- unimolecular decomposition of isolated BH2(AsH3)⁺ to H and a rearranged BH(AsH3)⁺ ion: ωB97M-V//ωB97X-D3(BJ) (remark: not checked against measurements) 0 K dissociation energy 3.97 eV
- In (indium metal) (space group I4/mmm, tetragonal), (100) cleavage, body-centred tetragonal structure, cut between atomic planes 1.61 Å apart: DFT (r2SCAN) (remark: in r2SCAN the structure is unstable, or nearly so, even before it's strained) decohesion stress at 1.05 Å opening without atomic relaxation 3.59 GPa, decohesion stress at 1.4 Å opening without atomic relaxation 3.04 GPa, decohesion stress at 1.9 Å opening without atomic relaxation 2.16 GPa, decohesion stress at 2.6 Å opening without atomic relaxation 1.19 GPa, decohesion stress at 3.6 Å opening without atomic relaxation 0.40 GPa
- Si3N4 (trisilicon tetranitride) (space group P63/m, hexagonal), isostructural with β-Si3N4, shear plane (0001), shear direction [-12-10], remaining stresses relaxed: DFT (r2SCAN) (remark: on a k-mesh that may miss the band edges) calculated E_g at 0% strain in shear 4.99 eV, calculated E_g at 1.4% strain in shear 4.99 eV, calculated E_g at 3.5% strain in shear 5.00 eV, calculated E_g at 7% strain in shear 5.00 eV, calculated E_g at 10.5% strain in shear 4.97 eV, calculated E_g at 14% strain in shear 4.77 eV
- RuOI2⁻ formation by electron attachment to gas-phase RuO2I2 with loss of a neutral oxygen atom: r2SCAN-D4//ωB97X-D3(BJ) (remark: not checked against measurements) thermochemical reaction threshold ΔE(0 K) 1.65 eV